When a neutral Sb vacancy in Pd5Au2Sb (C2/m) (32-atom cell, from the pure elements) is calculated with DFT-r2SCAN, the ΔEf is 2.87 eV.

When a neutral Ge_Sn center (site 2 of 2) in trigonal Sn2GeS3Se3 (P3m1) (36-site supercell, all Δμ = 0 relative to the elemental phases) is calculated with r²SCAN+D3(BJ)-ATM+SOC (remark: doubtful: it includes the strain energy of another functional's geometry), the ΔEf is 0.83 eV.

We ran rVV10 on a neutral Zn_i center in tetragonal PdNiZn5 (P4/mmm) (28-site supercell, all Δμ = 0 relative to the elemental phases) (remark: doubtful: it includes the strain energy of another functional's geometry) and found that its ΔEf is 0.04 eV.

When a neutral V_Ni center (site 2 of 4) in tetragonal Ni9Sn2Sb (I4/mmm) (48-site supercell, all Δμ = 0 relative to the elemental phases) is calculated with DFT-r2SCAN, the ΔEf is 0.51 eV.

When a neutral Se_As center in monoclinic Y4AsPSe2 (P2/m) (32-site supercell, all Δμ = 0 relative to the elemental phases) is calculated with PET-OMat-S (machine-learned potential), the ΔEf is -0.30 eV.

We ran DFT-HSE06 on a neutral V_Sn center in monoclinic Pb3SnS4 (P2_1/m) (32-site supercell, all Δμ = 0 relative to the elemental phases) and found that its ΔEf is 1.27 eV.

We ran MS1 on a neutral Cs vacancy in CsKSiH6 (F-43m) (72-atom cell, from the pure elements) (remark: doubtful: it includes the strain energy of another functional's geometry) and found that its ΔEf is 3.72 eV.

When a neutral V_As center (next to 4 Al) in monoclinic ordered Ga0.25Al0.75As0.5P0.5 (Pm) (32-site supercell, all Δμ = 0 relative to the elemental phases) is calculated with DFT-PBEsol, the ΔEf is 3.81 eV.

When a neutral Si-on-Pd antisite (11-fold site) in SrPd6Si4 (P-6m2) (33-atom cell, from the pure elements) is calculated with MACE-MPA-0 (machine-learned potential), the ΔEf is 2.32 eV.

When a neutral V_Te center (site 2 of 2) in rhombohedral Y8CuTe4Se3 (R-3m) (32-site supercell, all Δμ = 0 relative to the elemental phases) is calculated with DFT-r2SCAN, the ΔEf is 3.85 eV.

When a neutral V_Y center (next to 1 Ga and 7 Zn) in rhombohedral Y4Zn3Ga (R-3m) (32-site supercell, all Δμ = 0 relative to the elemental phases) is calculated with r²SCAN+rVV10 (remark: doubtful: it includes the strain energy of another functional's geometry), the ΔEf is 2.60 eV.

When a neutral V_N center in cubic AlB3N4 (P-43m) (64-site supercell, all Δμ = 0 relative to the elemental phases) is calculated with DFT-r2SCAN, the ΔEf is 5.04 eV.